tetragonal Fe$_4$ScAs$_2$(100) (space group P4$_2$/mnm, tetragonal) (10.4 Å thick film) was studied in PBEsol, where its near-Fermi-level density of states (DOS, window half-width ≈ 0.2 eV) equals 0.983 states/eV per atom, its spin polarization around the Fermi energy equals 14.33 % and its maximum atom-resolved spin moment equals 2.419 Bohr magnetons.
tetragonal Rh$_4$IrNb$_5$(110) (space group P4/mmm, tetragonal) (4.0 Å thick film) was studied in HSE06 (remark: doubtful), where its near-Fermi-level density of states (DOS, window half-width ≈ 0.2 eV) equals 0.767 states/eV per atom.
cubic MoW$_2$Ta(110) (space group F-43m, cubic) (4.5 Å thick film) was studied in r2SCAN (remark: doubtful), where its near-Fermi-level density of states (DOS, window half-width ≈ 0.2 eV) equals 0.785 states/eV per atom.
Within MS-B86bl, orthorhombic Nb$_2$CN(110) (space group Cmc2$_1$, orthorhombic) (12.4 Å thick film) is found to have a near-Fermi-level density of states (DOS, window half-width ≈ 0.2 eV) of 0.473 states/eV per atom.
Within HSE06, hexagonal Pd$_4$LaCaGe$_2$ (space group P-6m2, hexagonal) is found to have a near-Fermi-level density of states (DOS, window half-width ≈ 0.2 eV) of 0.460 states/eV per atom.
Within PBEsol, the (101) surface of Nb2Co2In (space group P4/mbm) (4.2 Å film) is found to have a near-Fermi-level density of states (DOS, window half-width ≈ 0.2 eV) of 0.924 states/eV per atom.
Within r²SCAN+SOC, monoclinic TiZr$_2$N$_2$(010) (space group C2/m, monoclinic) (4.6 Å thick film) is found to have a near-Fermi-level density of states (DOS, window half-width ≈ 0.2 eV) of 0.462 states/eV per atom.
tetragonal Al$_3$V$_2$(110) (space group P4/m, tetragonal) (8.5 Å thick film) was studied in LDA, where its near-Fermi-level density of states (DOS, window half-width ≈ 0.2 eV) equals 0.837 states/eV per atom.
monoclinic W$_2$Ta$_2$C$_3$Si(010) (space group C2/m, monoclinic) (7.7 Å thick film) was studied in r2SCAN, where its near-Fermi-level density of states (DOS, window half-width ≈ 0.2 eV) equals 0.414 states/eV per atom.
tetragonal ZnRhMg (space group I4/mmm, tetragonal) was studied in r²SCAN-L, where its near-Fermi-level density of states (DOS, window half-width ≈ 0.2 eV) equals 0.438 states/eV per atom.
trigonal Ru$_3$Nb$_2$Ti(10-10) (space group P-3m1, trigonal) (15.2 Å thick film) was studied in PBEsol (remark: doubtful: the cells may differ in a second way, such as a distortion that only some of them made, so their differences needn't come from the stated change), where its near-Fermi-level density of states (DOS, window half-width ≈ 0.2 eV) equals 0.765 states/eV per atom.
monoclinic AlCu$_2$Pt(010) (space group C2/m, monoclinic) (4.2 Å thick film) was studied in HSE06, where its near-Fermi-level density of states (DOS, window half-width ≈ 0.2 eV) equals 0.504 states/eV per atom.
L21 AlNi$_2$Ta(110) (10.5 Å thick film) was studied in r2SCAN, where its near-Fermi-level density of states (DOS, window half-width ≈ 0.2 eV) equals 0.572 states/eV per atom.
Within HSE06, the (10-10) face of trigonal K$_2$NbCl$_6$ (potassium hexachloroniobate(IV)) (space group P-3m1, trigonal) (11.9 Å thick film) is found to have a near-Fermi-level density of states (DOS, window half-width ≈ 0.2 eV) of 0.445 states/eV per atom.
Ba2NbO4 (space group I4/mmm) was studied in PBEsol, where its near-Fermi-level density of states (DOS, window half-width ≈ 0.2 eV) equals 0.380 states/eV per atom.
orthorhombic CuPd$_2$Zr(100) (space group Pmmn, orthorhombic) (9.1 Å thick film) was studied in r²SCAN+SOC, where its near-Fermi-level density of states (DOS, window half-width ≈ 0.2 eV) equals 0.513 states/eV per atom.